When Fe3Co2Pd in P4/mmm is calculated with r2SCAN+rVV10, the electronic DOS in a window of about ±0.2 eV centered on the Fermi energy is 0.426 states/eV per atom, the spin polarization ratio near the Fermi energy is -43.07 % and the max. atomic spin moment ms is 3.199 μB.
We ran DFT-PBEsol on H_{i}⁰ in Tl2PtCl5Br in I4mm (36-atom cell) (remark: doubtful) and found that its cell spin magnetic moment is 0.500 μB and its max. atomic spin moment ms is 0.225 μB.
When the (11-20) InAl2 surface in P-3m1 (7.5 Å film) is calculated with DFT-PBEsol, the work function Φ is 3.95 eV.
When Zn_{Pt} in PtPd3P in C2/m (1 in 6) is calculated with r2SCAN+SOC, the electronic DOS in a window of about ±0.4 eV centered on the Fermi energy is 0.400 states/eV per atom.
When V_{Te}⁰ (site 5 of 6) in a sheet of BiIn2SbTe6 (20-atom cell, from the pure elements) is calculated with DFT (LDA) (remark: doubtful: it includes the strain energy of another functional's geometry), the formation enthalpy is 1.13 eV.
When the (100) Cs2RhF4Cl2 surface in I4/mmm (6.9 Å film) is calculated with WC, the magnetic moment is 0.11 μB per atom.
We ran DFT-r2SCAN on the (001) ordered Si0.5Sn0.5 surface in P4322 (7.4 Å film, hydrogen-capped) and found that its IP is 5.44 eV.
We ran DFT-HSE06 on the (100) PtNi8 surface in I4/mmm (11.2 Å film) (remark: doubtful: the cells may be in different spin or electronic states, so their differences needn't come from the stated change) and found that its magnetic moment is 0.82 μB per atom.
When V5Co in Cmmm is calculated with MEAM (force field), the softest optical mode frequency at q = 0 (negative if unstable) is 118.0 cm-1.
When the (100) surface of ZrIn3 in I4/mmm (10.6 Å film) is calculated with MS-B86bl (remark: doubtful: it includes the strain energy of another functional's geometry), the surface energy per unit area is 1.17 J/m².
When OsRu8As6 in R-3 is calculated with r2SCAN+SOC (remark: doubtful: it includes the strain energy of another functional's geometry), the E_form is -0.06 eV/atom.
When ordered Sn0.8Ge0.2Se2 in C2/m is calculated with rVV10, the electronic DOS in a window of about ±0.4 eV centered on the Fermi energy is 0.313 states/eV per atom, the Hill shear modulus is 15.59 GPa, the E_Hill is 40.79 GPa and the Poisson's ratio νH in the Hill approximation is 0.308.
When V_{Te}⁰ in Sc6PtTe2 in P31m (27-atom cell, from the pure elements) is calculated with DFT-PBEsol, the formation enthalpy is 4.23 eV.
When CsCl-type CoSi in Pm-3m is calculated with TM, the electronic DOS in a window of about ±0.4 eV centered on the Fermi energy is 0.589 states/eV per atom, the spin polarization ratio near the Fermi energy is -57.57 % and the max. atomic spin moment ms is 0.744 μB.
When V_{B}⁰ in Al3BN2P2 in P-4m2 (64-atom cell) is calculated with DFT-HSE06, the calculated max. energy gap near EF is 0.610 eV and the calculated ε(lowest unoccupied) − ε(highest occupied) is 0.000 eV.
We ran r2SCAN+D3(BJ)-ATM on V_{H}⁰ (1-fold site) in Cs2CaH4 in I4/mmm (35-atom cell) and found that its cell spin magnetic moment is 1 μB and its max. atomic spin moment ms is 0.034 μB.